Computed values

- near-interfacial V_O in an amorphous La2O3/SiO2 bilayer, both layers amorphous, layer: amorphous La2O3, distance from interface 1: 2.4 Å, bonded atoms: 3 La: HISS (remark: one site in one model; the glass itself may hold the carrier; the same calculation in HSE06 missed its lab check) (+1/0) charge transition level above the VBM of amorphous La2O3 4.38 eV, (0/-1) charge transition level above the VBM of amorphous La2O3 4.86 eV